formula & system & functional & remark & transition level above valence band of amorphous InGaZnO4 (+3/+2) [eV] \\
\hline
near-interface C_O in an a-SiO2/a-InGaZnO4 stack & 6.4 Å into the amorphous InGaZnO4 from interface 2 & TASK & one site in one model; a metastable level in HSE06; includes a wider rearrangement of the stack; an unsure charge correction; the same calculation in HSE06 missed its lab check & 1.30 \\